First-principles data

DFT-HSE06 run on orthorhombic Pd5Bi (Cmme, No. 67) finished: calculated bandgap = 0.00 eV